Simulation summary

With r2SCAN, we obtain for an O atom (bonded to 2 In and 1 Ga; 2.93 Å from the defect) at interstitial H (charge +1; as a hydroxyl; nearest metals In at 2.6 Å, In at 2.6 Å, Ga at 2.8 Å, Zn at 3.1 Å and In at 3.1 Å) in a-InGaZnO₄ (low density, 5.53 g/cc) (remark: not checked against measurements; a learned potential made the glass; includes a lasting rearrangement of the glass; without the cell's charged background, about 0.2 eV higher per unit of positive charge; with the core hole its sign may differ) an O 1s BE shift (initial state only) vs. mean O BE of the defect-free film of -0.14 eV and an initial-state O 1s core-level binding energy shift relative to the same atom in the defect-free structure of -0.23 eV.